ZrHf2S2Se4 [Cm], 2D sheet, 1 monolayer by r2SCAN+D3(BJ) -> ionization potential 6.1 eV
Hf3Se5Te, 2D sheet by DFT-PBEsol -> ionization potential 5.2 eV
ordered PbS0.5Se0.5(110) surface [P4mm], 9.2 Å slab by DFT-r2SCAN -> ionization potential 4.7 eV
BiSnSbTe4 [C2/m], 2D sheet, N = 2 layers by r2SCAN+rVV10 -> ionization potential 4.9 eV
ordered Sc0.6Al0.4N(100) surface [C2/m], 6.9 Å slab by DFT-r2SCAN -> ionization potential 4.6 eV
SrCl2 (strontium chloride), (010) thin film, approx. thickness 13 Å, I instead of the outermost Cl by DFT-PBEsol -> ionization potential 6.7 eV
tetragonal BiOI [P4/nmm], sheet, 1 layer by LAK -> ionization potential 6.6 eV
ordered Rb0.5K0.5Cl(110) surface [P4/mmm], 16.4 Å slab by DFT-PBE -> ionization potential 6.1 eV